According to HSE06 ΔSCF on r2SCAN geometries, N on O's site next to a vacancy of O in InGaZnO4 in P2/m (Ga and Zn ordered in rows, charge -1, on the O site with 2 Ga at 1.88 to 2.15 Å and 2 Zn at 1.97 Å and the O site with 2 Ga at 1.90 Å and 2 Zn at 1.99 to 2.34 Å, atom: O with 2 Ga at 1.85 to 2.29 Å and 2 Zn at 1.93 to 2.03 Å, 2.8 Å from the defect) (remark: such values missed their lab check) has an O 1s binding energy shift with respect to the corresponding site in the pristine bulk of -0.91 eV and an O 1s XPS chemical shift vs. the mean of all oxygen sites in the defect-free crystal of -0.85 eV.